TPSS gives rhombohedral ZrTa4W3C8 (zirconium tantalum tungsten carbide) in R3m ((0001) plane strained biaxially by -2.4%) a volume of 11 Å³ per atom.
SevenNet-l3i5 (machine-learned potential) predicts that cubic ordered V3Ge0.5Si0.5 in Pm-3 (-2.4% [001] uniaxial strain) has an energy relative to the unstrained cell of 2.739 meV/atom and a uniaxial stress, positive in tension of -2.589 GPa.
PBEsol gives 6H-silicon carbide (P63mc symmetry prior to optimization) a density of 3.216 g/cm³, a mean distance to the nearest neighbour of 1.886 Å, a lattice constant a of 3.081 Å, a lattice constant c of 15.12 Å and a shortest distance from Si to another atom of 1.885 Å. Experimentally, it has a density of 3.21 g/cm³ (6H) and a = 3.078, c = 15.102 Å (6H, X-ray diffraction).
LDA predicts that hexagonal ordered Cd0.5Zn0.5S in P63mc has a volume of 21 Å³ per atom.
PBEsol gives beta-gallia in C2/m ((100) plane strained biaxially by -2%) an energy relative to the unstrained cell of 6.677 meV/atom and a mean in-plane stress, positive in tension of -4.896 GPa.
optB86b-vdW predicts that trigonal Li2RhGaO4 (lithium rhodium gallium oxide) in P-3m1 has a volume of 11 Å³ per atom.
RPBE gives tetragonal InLiO (indium lithium oxide) in P4/mmm a density of states within about 0.2 eV of the Fermi level of 0.166 states/eV per atom and a mean Fermi velocity of 7.277 10⁵ m/s.
rev-vdW-DF2 gives Bi2RuFeO6 in Pmm2 (remark: doubtful) a volume of 13 Å³ per atom.
PBEsol gives orthorhombic WMo2N3 (tungsten molybdenum nitride) in Cmc21 a volume of 10 Å³ per atom.
GFN1-xTB (tight binding) gives monoclinic ordered Hf0.5Ti0.5Si4C5 in Cm a volume of 12 Å³ per atom.
SevenNet-0 (machine-learned potential) predicts that rhombohedral YGaO3 (yttrium gallium oxide) in R-3c (remark: without LO-TO splitting) has a top optical phonon of 660 cm⁻¹.
LDA predicts that orthorhombic intermetallic RuNiAl2 in Cmmm has a calculated band gap of 0.0 eV.